Calculated properties

According to PBEsol, AcZn2VN4 (actinium zinc vanadium nitride) (space group I-42m, tetragonal) has an elastic modulus C13 of 113.1 GPa, an elastic modulus C33 of 149.1 GPa, an elastic modulus C44 of 54.04 GPa, a Poisson's ratio from the Hill-averaged bulk and shear moduli of 0.341, a polycrystalline longitudinal sound velocity of 5.360 km/s and an aggregate shear-wave velocity V_S of 2.631 km/s.
At the PBEsol level, intermetallic CoPtCu (space group P4mm, tetragonal) shows an elastic modulus C13 of 198.4 GPa, an elastic modulus C33 of 250.4 GPa, an elastic modulus C44 of 118.2 GPa, a maximum site-projected spin moment of 1.808 μ_B, a Poisson's ratio from the Hill-averaged bulk and shear moduli of 0.338 and a polycrystalline longitudinal sound velocity of 4.854 km/s.
According to PBEsol, intermetallic TiTaMoAl (space group P4mm, tetragonal) has an elastic modulus C13 of 121.2 GPa, an elastic modulus C33 of 236.0 GPa, an elastic modulus C44 of 85.49 GPa, a Poisson's ratio from the Hill-averaged bulk and shear moduli of 0.298, a polycrystalline longitudinal sound velocity of 5.492 km/s and an aggregate shear-wave velocity V_S of 2.947 km/s.
According to PBEsol, intermetallic MnFe2Ni3 (space group P4/mmm, tetragonal) has an elastic modulus C13 of 163.8 GPa, an elastic modulus C33 of 356.6 GPa, an elastic modulus C44 of 155.0 GPa, a maximum site-projected spin moment of 2.515 μ_B and a Poisson's ratio from the Hill-averaged bulk and shear moduli of 0.276.
According to PBEsol, RuCo2AlC (space group P4/mmm) has an elastic modulus C13 of 128.1 GPa, an elastic modulus C33 of 574.0 GPa, an elastic modulus C44 of 114.9 GPa, a maximum site-projected spin moment of 0.421 μ_B and a Poisson's ratio from the Hill-averaged bulk and shear moduli of 0.270.
According to PBEsol, CoAlGe (space group P4/nmm) has an elastic modulus C13 of 86.86 GPa, an elastic modulus C33 of 319.3 GPa, an elastic modulus C44 of 61.05 GPa, a maximum site-projected spin moment of 0.412 μ_B, a Poisson's ratio from the Hill-averaged bulk and shear moduli of 0.276 and a polycrystalline longitudinal sound velocity of 6.024 km/s.
At the r2SCAN level, Fe6SiGe2 (space group P-62m, hexagonal) shows an elastic modulus C13 of 137.8 GPa, an elastic modulus C33 of 205.7 GPa, an elastic modulus C44 of 91.26 GPa, a maximum site-projected spin moment of 2.658 μ_B, a Poisson's ratio from the Hill-averaged bulk and shear moduli of 0.331 and a polycrystalline longitudinal sound velocity of 5.843 km/s.
At the PBEsol level, intermetallic LaYAuZn (space group P4mm, tetragonal) shows an elastic modulus C13 of 55.06 GPa, an elastic modulus C33 of 98.17 GPa, an elastic modulus C44 of 31.36 GPa, a Poisson's ratio from the Hill-averaged bulk and shear moduli of 0.321, a polycrystalline longitudinal sound velocity of 3.552 km/s and an aggregate shear-wave velocity V_S of 1.823 km/s.
At the PBEsol level, intermetallic RuCo3Cu (space group R3m, rhombohedral) shows an elastic modulus C13 of 120.6 GPa, an elastic modulus C33 of 416.9 GPa, an elastic modulus C44 of 91.67 GPa, a maximum site-projected spin moment of 1.710 μ_B, a Poisson's ratio from the Hill-averaged bulk and shear moduli of 0.298 and a polycrystalline longitudinal sound velocity of 6.095 km/s.
At the PBEsol level, intermetallic Sr2NiCu (space group R3m, rhombohedral) shows an elastic modulus C13 of 10.66 GPa, an elastic modulus C33 of 33.84 GPa, an elastic modulus C44 of 5.46 GPa, a Poisson's ratio from the Hill-averaged bulk and shear moduli of 0.310, a polycrystalline longitudinal sound velocity of 3.127 km/s and an aggregate shear-wave velocity V_S of 1.640 km/s.
According to PBEsol, Ca4PbTe5 (calcium lead telluride) (space group I4/mmm, tetragonal) has an elastic modulus C13 of 12.48 GPa, an elastic modulus C33 of 99.01 GPa, an elastic modulus C44 of 16.17 GPa, a Poisson's ratio from the Hill-averaged bulk and shear moduli of 0.251, a polycrystalline longitudinal sound velocity of 3.768 km/s and an aggregate shear-wave velocity V_S of 2.174 km/s.
At the rVV10 level, CrMn3Te8 (chromium manganese telluride) (space group R-3m, rhombohedral) shows an elastic modulus C13 of 19.97 GPa, an elastic modulus C33 of 45.03 GPa, an elastic modulus C44 of 6.17 GPa, a maximum site-projected spin moment of 3.191 μ_B and a Poisson's ratio from the Hill-averaged bulk and shear moduli of 0.328.